Computed values

near-interface As_Si defect on a Si DB site (three N neighbors) in the SiO2/Si3N4 stack, 6.8 Å from interface 1 on the amorphous Si3N4 side
functional: DFT-HSE06
remark: one site in one model; this method missed its lab check
isotropic part of the 75As hyperfine tensor at the atom with the largest spin, charge state -1: 27.4 MHz

a regular As-As bond with added 2 F near the interface of Al2O3 on As-terminated In0.5Ga0.5As(001), 1.2 Å into the In0.5Ga0.5As from interface 1, the upper As-terminated (001) face of In0.5Ga0.5As against Al2O3
functional: DFT-HSE06
remark: one site in one model; the passivant doesn't stay bonded at the defect; this method missed its lab check
isotropic part of the 75As hyperfine tensor at the atom with the largest spin, charge state +1: 780.1 MHz

As on Si's site with added H near the interface of HfO2/SiO2 on Si0.75Ge0.25(001) strained to Si, 3.1 Å into the Si0.75Ge0.25 from interface 1, the upper (001) face of Si0.75Ge0.25 against SiO2
functional: DFT-HSE06
remark: one site in one model; this method missed its lab check
isotropic part of the 75As hyperfine tensor at the atom with the largest spin, charge state +1: 331.0 MHz

an In vacancy near the interface of pseudomorphic In0.5Ga0.5As on InP(001), 8.1 Å into the In0.5Ga0.5As from interface 1, at a site bonded to 4 As
functional: DFT-HSE06
remark: one site in one model; this method missed its lab check
isotropic part of the 75As hyperfine tensor at the atom with the largest spin, charge state -2: 313.7 MHz